Computed values

| Crystal | Functional | Remark | Electron barrier [eV] | Hole barrier [eV] |
|---|---|---|---|---|
| monoclinic MoO2(100)/rhombohedral LiCoO2(0001) interface, fit 2 | r2SCAN+rVV10 with HSE06 band edges | this method failed a lab check: a barrier's change between two metals on one substrate | 2.51 | 1.74 |